Computed values

formula & symmetry & functional & remark & magnetic moment per atom [μ_B/atom] & measured \\
\hline
γ′-Fe4N & Pm-3m & revPBE+D3 & - & 1.98 & saturation moment per atom 1.78 μB \\
CuSO$_{4}$ (copper(II) sulfate) & Pnma, orthorhombic & vdW-DF-cx & in its own antiferromagnetic order & 0.00 & - \\
ScOs2 & P63/mmc & LDA & - & 0.00 & - \\
zircon-type europium orthovanadate & - & rev-vdW-DF2 & - & 1.00 & - \\